{"compound": "trigonal Ba₃MoO₉Sc₂", "space_group": "P3̄m1", "method": "r²SCAN", "bulk modulus B_0 [GPa]": 141}
{"compound": "Sc2Ni3Sn2", "space_group": "R3m", "method": "r²SCAN", "bulk modulus B_0 [GPa]": 121}
{"compound": "CaCu2Al", "space_group": "R-3m", "method": "r²SCAN", "bulk modulus B_0 [GPa]": 62}
{"compound": "orthorhombic Ag₅Mg₆Pt", "space_group": "Cmmm", "method": "r²SCAN", "bulk modulus B_0 [GPa]": 77}